Simulation summary

A N-on-O substitution (NO) in Mg6ZrO8 in #225 (Wyck. 8c, x/a = 0.25, y/b = 0.25, z/c = 0.25) was studied in DFT-HSE06 (remark: The perfect crystal gains by a distortion that a defect or a carrier set off in another calculation, so it is probably unstable at 0 K, and these numbers are for the undistorted form), where its E(+/0) - E_VBM equals 0.88 eV, its E_CBM - E(+/0) equals 5.33 eV, its E(0/−) - E_VBM equals 2.06 eV and its E_CBM - E(0/−) equals 4.15 eV. The (110) surface plane of SrGaAlTe4 in #125 (outermost layer a half layer of Sr, subsurface Te, from the bulk band edges) was studied in DFT-HSE06, where its E_vac − E_CBM equals 2.80 eV. Within r²SCAN+rVV10 with HSE06 band edges, a La-on-Sr substitution (LaSr) in Sr2ZnP2 in #72 (under the most favorable growth conditions for the defect) is found to have an E_form (EF at midgap) of 0.38 eV. The (131) surface plane of tri-alpha-PbO2-type ZnTa2O6 (outermost layer 2 O, subsurface O and 2 O, from the bulk band edges) was studied in DFT-r2SCAN, where its E_vac − E_CBM equals 4.15 eV.